Computed values

| Compound | Symmetry | Method | Result |
|---|---|---|---|
| CaAuAl | P-62m | r2SCAN | electronic DOS at the Fermi energy 0.53 per eV per atom |
| Co3NiAl4 | P4/mmm | r2SCAN | formation energy -0.57 eV per atom |